Computed values

Crystal	Space group	Case	Theory	Remark	Result
Al	Fm-3m	free-standing 1.03 nm diameter [100] nanowire, 21 atoms per repeat, 300 K, current along the wire	DFT (r2SCAN)	not checked against measurements	ballistic conductance G_b 15.6 G₀; Sharvin conductance per unit area 1.45 ×10¹⁵ S/m²; ballistic G/A as a fraction of the bulk value 0.982; conductivity ratio σ/σ_bulk assuming equal, constant relaxation times 0.751
Mo	Im3̄m, no. 229	freestanding [100]-oriented nanowire, 0.44 nm in diameter,, 3 atoms per repeat, 300 K, current along the wire	DFT (r2SCAN)	not checked against measurements; partly reconstructed from the ideal cut; magnetic here, unlike the bulk, perhaps spuriously; very sensitive to the Fermi level	ballistic conductance G_b 1.06 G₀; Sharvin conductance per unit area 0.550 ×10¹⁵ S/m²; ballistic G/A as a fraction of the bulk value 0.447; conductivity ratio σ/σ_bulk assuming equal, constant relaxation times 0.252; majority-spin ballistic conductance fraction G_maj/(G_maj + G_min) 53 %
Pd₂Si	P6̄2m, no. 189	freestanding [21̄1̄0]-oriented nanowire, 0.47 nm in diameter,, 8 atoms per repeat, as Pd5Si3, 300 K, current along the wire	DFT (r2SCAN)	not checked against measurements; partly reconstructed from the ideal cut; magnetic here, unlike the bulk, perhaps spuriously; functionals differ widely on its moments; very sensitive to the Fermi level	ballistic conductance G_b 1.16 G₀; Sharvin conductance per unit area 0.515 ×10¹⁵ S/m²; ballistic G/A as a fraction of the bulk value 1.44; conductivity ratio σ/σ_bulk assuming equal, constant relaxation times 1.28; majority-spin ballistic conductance fraction G_maj/(G_maj + G_min) 46 %
TaN	P-6m2	free-standing 0.75 nm diameter [2-1-10] nanowire, 12 atoms per repeat, as Ta6N6, 300 K, current along the wire	PBEsol on rescaled r2SCAN geometries	not checked against measurements; functionals differ widely on its moments	ballistic conductance G_b 4.99 G₀; Sharvin conductance per unit area 0.887 ×10¹⁵ S/m²; ballistic G/A as a fraction of the bulk value 19.1; conductivity ratio σ/σ_bulk assuming equal, constant relaxation times 19.5; majority-spin ballistic conductance fraction G_maj/(G_maj + G_min) 61 %
CoSi	P2₁3, no. 198	freestanding [100]-oriented nanowire, 0.43 nm in diameter,, 6 atoms per repeat, as Co3Si3, 300 K, current along the wire	PBEsol on rescaled r2SCAN geometries	not checked against measurements; partly reconstructed from the ideal cut; functionals differ widely on its moments	ballistic conductance G_b 1.78 G₀; Sharvin conductance per unit area 0.956 ×10¹⁵ S/m²; ballistic G/A as a fraction of the bulk value 12.6; conductivity ratio σ/σ_bulk assuming equal, constant relaxation times 25.0; majority-spin ballistic conductance fraction G_maj/(G_maj + G_min) 57 %
CoSi₂	Fm3̄m, no. 225	freestanding [100]-oriented nanowire, 0.6 nm in diameter,, 12 atoms per repeat, as Co4Si8, 300 K, current along the wire	DFT (r2SCAN)	not checked against measurements; partly reconstructed from the ideal cut; magnetic here, unlike the bulk, perhaps spuriously; gapped, so only thermal carriers conduct and the value is very unsure	ballistic conductance G_b 0.105 G₀; Sharvin conductance per unit area 0.0287 ×10¹⁵ S/m²; ballistic G/A as a fraction of the bulk value 0.0362; conductivity ratio σ/σ_bulk assuming equal, constant relaxation times 0.0063
Os	P6₃/mmc, no. 194	freestanding [0001]-oriented nanowire, 1 nm in diameter,, 24 atoms per repeat, 300 K, current along the wire	PBEsol on rescaled r2SCAN geometries	not checked against measurements; functionals differ widely on its moments	ballistic conductance at -0.2 eV relative to the Fermi level 7.88 G₀; ballistic conductance at -0.1 eV relative to the Fermi level 10.6 G₀; ballistic conductance at +0.1 eV relative to the Fermi level 13.0 G₀; ballistic conductance at +0.2 eV relative to the Fermi level 13.2 G₀
WC	P6̄m2, no. 187	freestanding [0001]-oriented nanowire, 1.33 nm in diameter,, 38 atoms per repeat, as W19C19, 300 K, current along the wire	DFT (r2SCAN)	not checked against measurements; partly reconstructed from the ideal cut; magnetic here, unlike the bulk, perhaps spuriously; functionals differ widely on its moments; the k-mesh may miscount a channel	ballistic conductance G_b 9.09 G₀; Sharvin conductance per unit area 0.503 ×10¹⁵ S/m²; ballistic G/A as a fraction of the bulk value 2.27; conductivity ratio σ/σ_bulk assuming equal, constant relaxation times 1.41; majority-spin ballistic conductance fraction G_maj/(G_maj + G_min) 53 %
NbSi₂	P6₂22, no. 180	freestanding [21̄1̄0]-oriented nanowire, 0.84 nm in diameter,, 18 atoms per repeat, as Nb6Si12, 300 K, current along the wire	PBEsol + non-self-consistent spin-orbit coupling on rescaled r2SCAN geometries	not checked against measurements; partly reconstructed from the ideal cut	ballistic conductance G_b 3.38 G₀; Sharvin conductance per unit area 0.481 ×10¹⁵ S/m²; ballistic G/A as a fraction of the bulk value 1.33; conductivity ratio σ/σ_bulk assuming equal, constant relaxation times 1.39
NbAs	I41md	free-standing 1.25 nm diameter [100] nanowire, 24 atoms per repeat, as Nb12As12, 300 K, current along the wire	RPBE on rescaled r2SCAN geometries	not checked against measurements; partly reconstructed from the ideal cut; functionals differ widely on its moments; its moments gain little, and may vanish with more k-points	ballistic conductance G_b 4.18 G₀; Sharvin conductance per unit area 0.260 ×10¹⁵ S/m²; ballistic G/A as a fraction of the bulk value 4.86; conductivity ratio σ/σ_bulk assuming equal, constant relaxation times 1.97
Ir	Fm3̄m, no. 225	freestanding [100]-oriented nanowire, 0.65 nm in diameter,, 9 atoms per repeat, 300 K, current along the wire	PBEsol + non-self-consistent spin-orbit coupling on rescaled r2SCAN geometries	not checked against measurements; functionals differ widely on its moments; its moments gain little, and may vanish with more k-points	ballistic conductance G_b 4.21 G₀; Sharvin conductance per unit area 0.987 ×10¹⁵ S/m²; ballistic G/A as a fraction of the bulk value 0.507; conductivity ratio σ/σ_bulk assuming equal, constant relaxation times 0.146
RhSi	P2₁3, no. 198	freestanding [111]-oriented nanowire, 0.75 nm in diameter,, 28 atoms per repeat, as Rh14Si14, 300 K, current along the wire	PBEsol on rescaled r2SCAN geometries	not checked against measurements; partly reconstructed from the ideal cut	ballistic conductance at -0.2 eV relative to the Fermi level 1.44 G₀; ballistic conductance at -0.1 eV relative to the Fermi level 0.906 G₀; ballistic conductance at +0.1 eV relative to the Fermi level 0.779 G₀; ballistic conductance at +0.2 eV relative to the Fermi level 0.300 G₀
WSi₂	I4/mmm, no. 139	freestanding [100]-oriented nanowire, 1.65 nm in diameter,, 51 atoms per repeat, as W17Si34, 300 K, current along the wire	RPBE on rescaled r2SCAN geometries	not checked against measurements; functionals differ widely on its moments; the k-mesh may miscount a channel	ballistic conductance G_b 9.49 G₀; Sharvin conductance per unit area 0.338 ×10¹⁵ S/m²; ballistic G/A as a fraction of the bulk value 2.59; conductivity ratio σ/σ_bulk assuming equal, constant relaxation times 0.769; majority-spin ballistic conductance fraction G_maj/(G_maj + G_min) 46 %
PtAl	P213	free-standing 0.46 nm diameter [110] nanowire, 8 atoms per repeat, as Al4Pt4, 300 K, current along the wire	DFT (r2SCAN)	not checked against measurements; partly reconstructed from the ideal cut; gapped, so only thermal carriers conduct and the value is very unsure	ballistic conductance G_b 0.0071 G₀; Sharvin conductance per unit area 0.0033 ×10¹⁵ S/m²; ballistic G/A as a fraction of the bulk value 0.0167; conductivity ratio σ/σ_bulk assuming equal, constant relaxation times 0.0083
Ag	Fm3̄m, no. 225	freestanding [110]-oriented nanowire, 1.32 nm in diameter,, 23 atoms per repeat, 300 K, current along the wire	PBEsol + non-self-consistent spin-orbit coupling on rescaled r2SCAN geometries	not checked against measurements	ballistic conductance G_b 16.0 G₀; Sharvin conductance per unit area 0.928 ×10¹⁵ S/m²; ballistic G/A as a fraction of the bulk value 1.00; conductivity ratio σ/σ_bulk assuming equal, constant relaxation times 0.878
Au	Fm3̄m, no. 225	freestanding [100]-oriented nanowire, 1.32 nm in diameter,, 32 atoms per repeat, 300 K, current along the wire	PBEsol on rescaled r2SCAN geometries	not checked against measurements	ballistic conductance G_b 13.3 G₀; Sharvin conductance per unit area 0.774 ×10¹⁵ S/m²; ballistic G/A as a fraction of the bulk value 0.876; conductivity ratio σ/σ_bulk assuming equal, constant relaxation times 0.700
RhAl	Pm3̄m, no. 221	freestanding [100]-oriented nanowire, 1.46 nm in diameter,, 38 atoms per repeat, as Al19Rh19, 300 K, current along the wire	PBEsol on rescaled r2SCAN geometries	not checked against measurements	ballistic conductance at -0.2 eV relative to the Fermi level 14.0 G₀; ballistic conductance at -0.1 eV relative to the Fermi level 11.7 G₀; ballistic conductance at +0.1 eV relative to the Fermi level 11.2 G₀; ballistic conductance at +0.2 eV relative to the Fermi level 10.5 G₀
Pt	Fm3̄m, no. 225	freestanding [100]-oriented nanowire, 1.25 nm in diameter,, 32 atoms per repeat, 300 K, current along the wire	RPBE on rescaled PBEsol geometries	not checked against measurements	ballistic conductance G_b 20.7 G₀; Sharvin conductance per unit area 1.26 ×10¹⁵ S/m²; ballistic G/A as a fraction of the bulk value 0.612; conductivity ratio σ/σ_bulk assuming equal, constant relaxation times 0.292
Mo2N	I41/amd	free-standing 0.59 nm diameter [001] nanowire, 18 atoms per repeat, as Mo12N6, 300 K, current along the wire	PBEsol on rescaled r2SCAN geometries	not checked against measurements	ballistic conductance at -0.2 eV relative to the Fermi level 2.20 G₀; ballistic conductance at -0.1 eV relative to the Fermi level 1.42 G₀; ballistic conductance at +0.1 eV relative to the Fermi level 0.876 G₀; ballistic conductance at +0.2 eV relative to the Fermi level 1.81 G₀
IrAl	Pm3̄m, no. 221	freestanding [100]-oriented nanowire, 0.48 nm in diameter,, 4 atoms per repeat, as Al2Ir2, 300 K, current along the wire	RPBE on rescaled r2SCAN geometries	not checked against measurements	ballistic conductance G_b 2.06 G₀; Sharvin conductance per unit area 0.869 ×10¹⁵ S/m²; ballistic G/A as a fraction of the bulk value 2.52; conductivity ratio σ/σ_bulk assuming equal, constant relaxation times 3.04; majority-spin ballistic conductance fraction G_maj/(G_maj + G_min) 49 %
Nb	Im3̄m, no. 229	freestanding [111]-oriented nanowire, 1.97 nm in diameter,, 48 atoms per repeat, 300 K, current along the wire	RPBE on rescaled r2SCAN geometries	not checked against measurements; the k-mesh may miscount a channel	ballistic conductance G_b 33.5 G₀; Sharvin conductance per unit area 0.840 ×10¹⁵ S/m²; ballistic G/A as a fraction of the bulk value 0.457; conductivity ratio σ/σ_bulk assuming equal, constant relaxation times 0.259
MoSi₂	I4/mmm, no. 139	freestanding [110]-oriented nanowire, 1.65 nm in diameter,, 72 atoms per repeat, as Mo24Si48, 300 K, current along the wire	DFT (r2SCAN)	not checked against measurements; the k-mesh may miscount a channel	ballistic conductance at -0.2 eV relative to the Fermi level 5.87 G₀; ballistic conductance at -0.1 eV relative to the Fermi level 4.84 G₀; ballistic conductance at +0.1 eV relative to the Fermi level 4.32 G₀; ballistic conductance at +0.2 eV relative to the Fermi level 6.15 G₀
Cu	Fm3̄m, no. 225	freestanding [100]-oriented nanowire, 0.61 nm in diameter,, 9 atoms per repeat, 300 K, current along the wire	RPBE on rescaled r2SCAN geometries	not checked against measurements	ballistic conductance G_b 5.53 G₀; Sharvin conductance per unit area 1.41 ×10¹⁵ S/m²; ballistic G/A as a fraction of the bulk value 1.34; conductivity ratio σ/σ_bulk assuming equal, constant relaxation times 1.12
NiSi₂	Fm3̄m, no. 225	freestanding [100]-oriented nanowire, 1.66 nm in diameter,, 90 atoms per repeat, as Ni30Si60, 300 K, current along the wire	DFT (r2SCAN)	not checked against measurements; the k-mesh may miscount a channel	ballistic conductance at -0.2 eV relative to the Fermi level 9.13 G₀; ballistic conductance at -0.1 eV relative to the Fermi level 10.7 G₀; ballistic conductance at +0.1 eV relative to the Fermi level 10.2 G₀; ballistic conductance at +0.2 eV relative to the Fermi level 10.2 G₀
CuAl₂	I4/mcm, no. 140	freestanding [100]-oriented nanowire, 1 nm in diameter,, 33 atoms per repeat, as Al22Cu11, 300 K, current along the wire	DFT (r2SCAN)	not checked against measurements; partly reconstructed from the ideal cut	ballistic conductance G_b 4.14 G₀; Sharvin conductance per unit area 0.406 ×10¹⁵ S/m²; ballistic G/A as a fraction of the bulk value 0.437; conductivity ratio σ/σ_bulk assuming equal, constant relaxation times 0.228
W	Im-3m	free-standing 0.8 nm diameter [110] nanowire, 14 atoms per repeat, 300 K, current along the wire	RPBE on rescaled r2SCAN geometries	not checked against measurements; functionals differ widely on its moments; the k-mesh may miscount a channel	ballistic conductance G_b 6.52 G₀; Sharvin conductance per unit area 0.998 ×10¹⁵ S/m²; ballistic G/A as a fraction of the bulk value 1.22; conductivity ratio σ/σ_bulk assuming equal, constant relaxation times 0.380
MoP	P-6m2	free-standing 0.48 nm diameter [0001] nanowire, 4 atoms per repeat, as Mo2P2, 300 K, current along the wire	DFT (r2SCAN)	not checked against measurements; partly reconstructed from the ideal cut; gapped, so only thermal carriers conduct and the value is very unsure	ballistic conductance G_b 0.0001 G₀; Sharvin conductance per unit area 0.000 ×10¹⁵ S/m²; ballistic G/A as a fraction of the bulk value 0.0001; conductivity ratio σ/σ_bulk assuming equal, constant relaxation times 0.000
Co	P6₃/mmc, no. 194	freestanding [0001]-oriented nanowire, 0.85 nm in diameter,, 22 atoms per repeat, 300 K, current along the wire	r2SCAN on rescaled PBEsol geometries	not checked against measurements	ballistic conductance G_b 7.50 G₀; Sharvin conductance per unit area 0.995 ×10¹⁵ S/m²; ballistic G/A as a fraction of the bulk value 0.728; conductivity ratio σ/σ_bulk assuming equal, constant relaxation times 0.941; majority-spin ballistic conductance fraction G_maj/(G_maj + G_min) 65 %
RuAl	Pm3̄m, no. 221	freestanding [110]-oriented nanowire, 0.57 nm in diameter,, 8 atoms per repeat, as Al4Ru4, 300 K, current along the wire	PBEsol + non-self-consistent spin-orbit coupling on rescaled r2SCAN geometries	not checked against measurements; functionals differ widely on its moments; its moments gain little, and may vanish with more k-points; very sensitive to the Fermi level; run without spin, though it may be magnetic	ballistic conductance at -0.2 eV relative to the Fermi level 2.00 G₀; ballistic conductance at -0.1 eV relative to the Fermi level 1.92 G₀; ballistic conductance at +0.1 eV relative to the Fermi level 3.31 G₀; ballistic conductance at +0.2 eV relative to the Fermi level 3.02 G₀
CoAl	Pm3̄m, no. 221	freestanding [111]-oriented nanowire, 1.06 nm in diameter,, 38 atoms per repeat, as Al19Co19, 300 K, current along the wire	DFT (PBEsol)	not checked against measurements	ballistic conductance G_b 5.95 G₀; Sharvin conductance per unit area 0.527 ×10¹⁵ S/m²; ballistic G/A as a fraction of the bulk value 1.20; conductivity ratio σ/σ_bulk assuming equal, constant relaxation times 0.652; majority-spin ballistic conductance fraction G_maj/(G_maj + G_min) 39 %
Ta	Im3̄m, no. 229	freestanding [110]-oriented nanowire, 1.33 nm in diameter,, 36 atoms per repeat, 300 K, current along the wire	DFT (r2SCAN)	not checked against measurements; magnetic here, unlike the bulk, perhaps spuriously; functionals differ widely on its moments; the k-mesh may miscount a channel	ballistic conductance G_b 10.1 G₀; Sharvin conductance per unit area 0.559 ×10¹⁵ S/m²; ballistic G/A as a fraction of the bulk value 0.329; conductivity ratio σ/σ_bulk assuming equal, constant relaxation times 0.155; majority-spin ballistic conductance fraction G_maj/(G_maj + G_min) 48 %
NbP	I4₁md, no. 109	freestanding [110]-oriented nanowire, 0.93 nm in diameter,, 20 atoms per repeat, as Nb10P10, 300 K, current along the wire	PBEsol on rescaled r2SCAN geometries	not checked against measurements; partly reconstructed from the ideal cut; functionals differ widely on its moments; the k-mesh may miscount a channel	ballistic conductance G_b 4.72 G₀; Sharvin conductance per unit area 0.548 ×10¹⁵ S/m²; ballistic G/A as a fraction of the bulk value 7.61; conductivity ratio σ/σ_bulk assuming equal, constant relaxation times 3.85